DFT results

## Ca2Ir2B (space group Immm)
r2SCAN results
dNN(Ir–B): 2.12 Å
dNN(Ca–Ir): 2.97 Å

## Cd4Te3Se(210) surface (space group P-43m), terminated by a half layer of TeSe, with Cd beneath, from the bulk band edges
r²SCAN+rVV10 results
ionization energy: 5.98 eV

## Zr4GeN2 (space group Cmcm)
r2SCAN results
dNN(Zr–N): 2.24 Å
dNN(Zr–Ge): 2.67 Å

## zircon-type ZrSiO4, O vacancy
r²SCAN with HSE06 band edges results
remark: further charges may be stable
E_ZPL (electron capture, initial charge +1): 3.43 eV
relaxation energy for electron capture in charge state +1: 1.23 eV
mean phonon energy ħω for electron capture at q = +1: 69 meV
lower limit on the Huang–Rhys factor for electron capture by a center of charge +1: 17.9
classical energy barrier to non-radiative electron capture by the defect in charge state +1: 0.99 eV
PL peak position for radiative electron capture by the +1 charge state: 2.21 eV

## Na3La9O3(BO3)8(10-12) surface (space group P-62m), terminated by O (out of O2B), with a half layer of O, LaO, OB (out of O2B) and NaLaO4B2 beneath, from the bulk band edges
r2SCAN results
conduction band minimum below the vacuum level: 1.02 eV

## Tb3InS6 (space group Pnnm), (010) surface, ending in half a plane of In over S, from the bulk band edges
HSE06 results
remark: 4f levels left out
conduction band minimum below the vacuum level: 4.95 eV

## C40 tantalum disilicide, tellurium dissolved at low concentration
r2SCAN results
remark: it replaces Si
heat of solution ΔH_sol at the solubility limit: 2.65 eV
volume change: 9.5 Å³ per solute atom

## Mn3(AsO4)2 (space group P21/c), (10-4) surface, ending in half a plane of O over half a plane of O and O
r²SCAN+U results
surface relaxation Δz of the outer O atoms (relative to the slab center, outward positive): -0.22 Å

## β-trisilicon tetranitride, B–B defect pair (B_Si–B_Si)
HSE06 results
remark: the host may rearrange around B_Si–B_Si(+1)
complex binding energy (B_Si^× + B_Si^× + h⁺ → (B_Si-B_Si)^•, isolated defects minus complex): 1.68 eV

## C15 TaCo2 (space group Fd-3m), dilute V solute
r2SCAN results
remark: it replaces Ta; with a chemical potential of -0.41 eV for the replaced atom
impurity solution energy relative to its pure element: -0.33 eV

## A15 trimolybdenum silicide, neutral Mo vacancy, Mo-rich
r2SCAN results
ΔEf: 2.43 eV

## palladium ditelluride (space group P-3m1), neutral Pd vacancy, Pd-rich
r²SCAN+rVV10 results
ΔEf: 1.93 eV